First-principles data

Crystal, Space group, Method, Result
MgScS2, #166, "r2SCAN, for the best-conducting or the mean polarisation", first plasmon energy Ep (best-conducting or mean polarisation) 1.93 eV
YInSb2O8, #162, DFT-HSE06, computed lowest direct bandgap 4.05 eV; computed band-gap energy (incl. SOC) 3.97 eV; density 6.19 g/cm3; formation energy with respect to competing phases 39 meV per atom
AgIrO2, #166, DFT-HSE06, computed electronic band gap 1.60 eV
Os2TiAl, Fm-3m, DFT-PBEsol, ρ(300 K) for 8 nm × 8 nm wire 27.0 micro-ohm cm